hexagonal SiO2 (P6222, no. 180) ([0001] axis strained by +1%, remaining dimensions unchanged) was studied in CHGNet 0.3.0 (machine-learned potential), where its E_strained − E_unstrained equals 0.777 meV atom⁻¹ and its uniaxial stress (+ tensile, − compressive) equals 1.853 GPa.
rhombohedral InAlMgO4 (R3m, no. 160) ([11-20], [0001] shear strain component = +4.5%) was studied in DFT-LDA, where its E_strained − E_unstrained equals 4.790 meV atom⁻¹ and its tangential stress equals 3.096 GPa.